Simulation summary

Q: What does transition-state theory on rev-vdW-DF2//r2SCAN+rVV10 give for the ligand transfer F* + Hacac → acac* + HF, which hands acac to a top Si atom (originally bonded to 3 N and 1 F) on Si3N4(0001) (beta phase) with surface concentrations of 6.0 × 10¹⁴ F/cm² and 6.0 × 10¹⁴ NH/cm² (1.50 nm² cell) (remark: r2SCAN+rVV10 missed its lab check on barriers)?
A: The log10 of the rate constant of crossing the barrier in s⁻¹ (from the adsorbed state, 150 °C) is -9.5, the log10 of the rate constant of crossing the barrier in s⁻¹ (from the adsorbed state, 250 °C) is -5.2 and the log10 of the rate constant of crossing the barrier in s⁻¹ (from the adsorbed state, 350 °C) is -2.4.

Task: estimate the transition-state theory on HSE06-D3(BJ)//r2SCAN+rVV10 result for the reaction O-H* + B(OMe)3 → O-B(OMe)2* + MeOH (first ligand exchange) on α-cristobalite SiO2(101) with 4.9 single silanols per nm² (1.63 nm² cell) (remark: r2SCAN+rVV10 missed its lab check on barriers).
Answer: log10 of the rate constant of crossing the barrier in s⁻¹ (from the adsorbed state, 100 °C) -2.4, log10 of the rate constant of crossing the barrier in s⁻¹ (from the adsorbed state, 200 °C) 0.6, log10 of the rate constant of crossing the barrier in s⁻¹ (from the adsorbed state, 300 °C) 2.4 and log10 of the rate constant of crossing the barrier in s⁻¹ (from the adsorbed state, 400 °C) 3.8

Q: What does transition-state theory on HSE06-D3(BJ)//r2SCAN+rVV10 give for the etch step (*Si)Ge(OH)3 + H2O(g) + H2O(g) → *SiH + Ge(OH)4(g) + H2O(g) (H2O breaking the last Ge-Si back bond, with a second H2O as the proton's relay; once the site has reacted with 2 H2O) on H-covered Si0.5Ge0.5(100) surface (2×1, 1 H on each dimer atom) (at the Ge that starts bonded to O at 1.78, O at 1.79, O at 1.80 and Si at 2.39 Å, whose 2.39 Å bond breaks, 1.22 nm² cell) (remark: r2SCAN+rVV10 missed its lab check on barriers; a lower path may exist; one random arrangement of the alloy)?
A: The log10 of the rate constant of crossing the barrier in s⁻¹ (from the adsorbed state, 25 °C) is -20.5, the log10 of the rate constant of crossing the barrier in s⁻¹ (from the adsorbed state, 250 °C) is -6.5 and the log10 of the rate constant of crossing the barrier in s⁻¹ (from the adsorbed state, 600 °C) is 0.9.

Q: What does transition-state theory on HSE06-D3(BJ)//r2SCAN+rVV10 give for the etch step (*Si)GeF3 → *SiF + GeF2(g) (GeF2 leaving; once the site has reacted with 2 F2; Ge in place of the reacting Si atom) on Si(100)-(2×1), with one F on each dimer atom (1.18 nm² cell) (remark: r2SCAN+rVV10 missed its lab check on barriers)?
A: The log10 of the rate constant of crossing the barrier in s⁻¹ (25 °C) is -7.0, the log10 of the rate constant of crossing the barrier in s⁻¹ (250 °C) is 1.6 and the log10 of the rate constant of crossing the barrier in s⁻¹ (600 °C) is 6.2.

Q: What does transition-state theory on HSE06-D3(BJ)//r2SCAN+rVV10 give for the reaction WF6 → WF5* + F* (dissociative adsorption) on bare monoclinic HfO2(-111) (1.31 nm² cell) (remark: r2SCAN+rVV10 missed its lab check on barriers)?
A: The log10 of the rate constant of crossing the barrier in s⁻¹ (from the adsorbed state, 100 °C) is 8.9, the log10 of the rate constant of crossing the barrier in s⁻¹ (from the adsorbed state, 200 °C) is 9.7, the log10 of the rate constant of crossing the barrier in s⁻¹ (from the adsorbed state, 300 °C) is 10.3 and the log10 of the rate constant of crossing the barrier in s⁻¹ (from the adsorbed state, 400 °C) is 10.6.

Q: What does transition-state theory on HSE06-D3(BJ)//r2SCAN+rVV10 give for the reaction AsH2C(CH3)3(g) + CH3* → AsHC(CH3)3* + CH4(g) (exchange with a surface group; the molecule's H atom bonds to the surface group's C atom, and the rest of the molecule stays on the surface) at a surface In atom on otherwise clean InSb(110) (a neighbouring Sb bears H, 1.80 nm² cell) (remark: not checked against measurements)?
A: The log10 of the rate constant of crossing the barrier in s⁻¹ (from the adsorbed state, 300 °C) is 2.7, the log10 of the rate constant of crossing the barrier in s⁻¹ (from the adsorbed state, 400 °C) is 4.1 and the log10 of the rate constant of crossing the barrier in s⁻¹ (from the adsorbed state, 500 °C) is 5.2.

Task: estimate the transition-state theory on RPBE//r2SCAN+rVV10 result for the etch step *RuO + *O → RuO2(g) (the Ru is an adatom, and takes O from the terrace) on Ru(10-10) with its terrace covered by 9.8 O per nm² (0.92 nm² cell) (remark: not checked against measurements; another form of the site takes a further ligand with no barrier; its electronic state is in doubt; r2SCAN+rVV10's magnetism here may be an artefact; the products lie above the transition state).
Answer: log10 of the rate constant of crossing the barrier in s⁻¹ (25 °C) 9.3, log10 of the rate constant of crossing the barrier in s⁻¹ (250 °C) 10.9 and log10 of the rate constant of crossing the barrier in s⁻¹ (600 °C) 11.7

Q: What does transition-state theory on r2SCAN+rVV10 give for the reaction C(CH3)3* → H* + CH2C(CH3)2(g) (β-hydride elimination; the group's β H atom goes to a surface Sb atom that is bonded to its site) at two bonded surface atoms (Al-C(CH3)3 and bare Sb) on otherwise clean AlSb(110) (1.61 nm² cell) (remark: not checked against measurements; a lower path may exist)?
A: The log10 of the rate constant of crossing the barrier in s⁻¹ (400 °C) is 0.9, the log10 of the rate constant of crossing the barrier in s⁻¹ (550 °C) is 3.1 and the log10 of the rate constant of crossing the barrier in s⁻¹ (700 °C) is 4.7.

Task: estimate the transition-state theory on rev-vdW-DF2//r2SCAN+rVV10 result for the reaction ZnEt2 → ZnEt* + Et* (dissociative adsorption) on bare InAs(110) (1.57 nm² cell) (remark: r2SCAN+rVV10 missed its lab check on barriers).
Answer: log10 of the rate constant of crossing the barrier in s⁻¹ (from the adsorbed state, 100 °C) 7.3, log10 of the rate constant of crossing the barrier in s⁻¹ (from the adsorbed state, 200 °C) 8.3, log10 of the rate constant of crossing the barrier in s⁻¹ (from the adsorbed state, 300 °C) 9.0 and log10 of the rate constant of crossing the barrier in s⁻¹ (from the adsorbed state, 400 °C) 9.5

Q: What does transition-state theory on ωB97M-V//r2SCAN+rVV10 give for the ligand transfer F* + SiCl(CH3)3 → Cl* + SiF(CH3)3, which hands Cl to a top Al atom (originally bonded to 3 O and 3 F) on surface-fluorinated α-Al2O3(0001), 15.3 F nm⁻² (1.37 nm² cell) (remark: r2SCAN+rVV10 missed its lab check on barriers; a lower path may exist; a surface atom is also pulled from its site)?
A: The log10 of the rate constant of crossing the barrier in s⁻¹ (from the adsorbed state, 150 °C) is -18.4, the log10 of the rate constant of crossing the barrier in s⁻¹ (from the adsorbed state, 250 °C) is -12.2 and the log10 of the rate constant of crossing the barrier in s⁻¹ (from the adsorbed state, 350 °C) is -8.1.

Q: What does transition-state theory on RPBE//r2SCAN+rVV10 give for the reaction Et* → CH2=CH2* + H* (ligand's decomposition on a metal; following C2H6 → Et* + H) on bare Pt(111) (1.07 nm² cell) (remark: its electronic state is in doubt)?
A: The log10 of the rate constant of crossing the barrier in s⁻¹ (100 °C) is 2.3, the log10 of the rate constant of crossing the barrier in s⁻¹ (200 °C) is 4.5, the log10 of the rate constant of crossing the barrier in s⁻¹ (300 °C) is 5.9 and the log10 of the rate constant of crossing the barrier in s⁻¹ (400 °C) is 6.9.

Q: What does transition-state theory on r2SCAN+rVV10 give for the reaction O-H* + Sn(hmds)2 → O-Sn(hmds)* + SiMe3(NHSiMe3) (first ligand exchange; hmds = bis(trimethylsilyl)amido) on hydroxylated rutile SnO2(110) with 4.7 terminal and 4.7 bridging OH groups per nm² (1.29 nm² cell) (remark: this method missed its lab check on barriers; crowded by its periodic images; other bonds change too; sensitive to the slab's thickness)?
A: The log10 of the rate constant of crossing the barrier in s⁻¹ (from the adsorbed state, 100 °C) is 8.9, the log10 of the rate constant of crossing the barrier in s⁻¹ (from the adsorbed state, 200 °C) is 9.7, the log10 of the rate constant of crossing the barrier in s⁻¹ (from the adsorbed state, 300 °C) is 10.1 and the log10 of the rate constant of crossing the barrier in s⁻¹ (from the adsorbed state, 400 °C) is 10.5.

Task: estimate the transition-state theory on r2SCAN+rVV10 result for the reaction GaCl(g) + H* → GaHCl* (insertion in a surface bond) at a surface In atom on hydrogen-terminated InN(0001) surface (H on three top atoms in four, 1.30 nm² cell) (remark: not checked against measurements).
Answer: log10 of the rate constant of crossing the barrier in s⁻¹ (from the adsorbed state, 400 °C) 3.5, log10 of the rate constant of crossing the barrier in s⁻¹ (from the adsorbed state, 550 °C) 5.2 and log10 of the rate constant of crossing the barrier in s⁻¹ (from the adsorbed state, 700 °C) 6.3

Q: What does transition-state theory on ωB97M-V//r2SCAN+rVV10 give for the ligand transfer F* + Si(CH3)4 → CH3* + SiF(CH3)3, which hands CH3 to a top Pb atom (originally bonded to 7 F) on β-PbF2(111) (1.35 nm² cell) (remark: r2SCAN+rVV10 missed its lab check on barriers; a lower path may exist; a surface atom is also pulled from its site)?
A: The log10 of the rate constant of crossing the barrier in s⁻¹ (from the adsorbed state, 150 °C) is -9.9, the log10 of the rate constant of crossing the barrier in s⁻¹ (from the adsorbed state, 250 °C) is -5.7 and the log10 of the rate constant of crossing the barrier in s⁻¹ (from the adsorbed state, 350 °C) is -2.9.

Q: What does transition-state theory on r2SCAN+rVV10 give for the etch step (*NH)2(*O)SiF + HF(g) + H2O(g) → (*NH)2SiF2 + *OH + H2O(g) (HF breaking the Si-O back bond, with H2O as the proton's relay) on a-Si2N2O slab carrying 1.7 NH2, 3.4 OH and 3.4 NH per nm² of surface (at the Si that starts bonded to F at 1.59, O at 1.64, N at 1.69 and N at 1.71 Å, whose 1.64 Å bond breaks, 1.18 nm² cell) (remark: this method missed its lab check on barriers; a lower path may exist; a proton is already shared or passed in the adsorbed state; its edge-sharing tetrahedra may be unusually reactive; one patch of a glass that a learned potential made; one site of one small amorphous model; the surface is metastable, as it has a lower form)?
A: The log10 of the rate constant of crossing the barrier in s⁻¹ (from the adsorbed state, 25 °C) is -26.4, the log10 of the rate constant of crossing the barrier in s⁻¹ (from the adsorbed state, 250 °C) is -9.9 and the log10 of the rate constant of crossing the barrier in s⁻¹ (from the adsorbed state, 600 °C) is -1.1.

Q: What does transition-state theory on rev-vdW-DF2//r2SCAN+rVV10 give for the reaction C3H7* → H* + C3H6(g) (β-hydride elimination; the group's β H atom goes to the Ge atom that bore the alkyl) at the two atoms of one dimer (Ge-C3H7 and Ge-H) on otherwise H-covered Ge(001) with a (2×1) reconstruction (2.56 nm² cell) (remark: not checked against measurements)?
A: The log10 of the rate constant of crossing the barrier in s⁻¹ (300 °C) is -10.6, the log10 of the rate constant of crossing the barrier in s⁻¹ (400 °C) is -7.0 and the log10 of the rate constant of crossing the barrier in s⁻¹ (500 °C) is -4.3.